{"compound": "YRh2Pd3", "space_group": "Cmmm", "method": "r²SCAN", "small-sphere absorption in water over the 400–700 nm range [μm²/μm³]": 15, "small-sphere absorption in water over the 700–1350 nm range [μm²/μm³]": 3.8}
{"compound": "ZnAu3Ba2Ge4", "space_group": "P-4m2", "method": "r²SCAN", "small-sphere absorption in water over the 400–700 nm range [μm²/μm³]": 19, "small-sphere absorption in water over the 700–1350 nm range [μm²/μm³]": 7.0}
{"compound": "BiPt9Hf2", "space_group": "P4/mmm", "method": "r²SCAN", "small-sphere absorption in water over the 400–700 nm range [μm²/μm³]": 7.7, "small-sphere absorption in water over the 700–1350 nm range [μm²/μm³]": 2.5}
{"compound": "Al3MgBa", "space_group": "I-4m2", "method": "r²SCAN", "small-sphere absorption in water over the 400–700 nm range [μm²/μm³]": 12, "small-sphere absorption in water over the 700–1350 nm range [μm²/μm³]": 5.4}